First-principles data

With PBEsol+DMFT, we obtain for iron incorporated on the gold sublattice (next to 9 Au and 3 Sn) in ζ′-Au5Sn (1 of 20 replaced) a maximum long-time d-shell magnetic moment in the paramagnetic phase of 2.807 μ_B and a largest instantaneous d-shell moment m_inst of 2.885 μ_B.
With r2SCAN, we obtain for a neutral molybdenum interstitial in MoAs (P3m1) (supercell of 36 atoms, under arsenic-rich conditions) a defect formation enthalpy ΔHf of 6.82 eV.